Computed values

crystal & space group & theory & minimum optical phonon frequency ω_min at the Γ point (imaginary modes negative) [cm-1] \\
\hline
Al5 Pt1 Rh4 & P4/mmm, no. 123 & DFT-PBEsol & 57.54 \\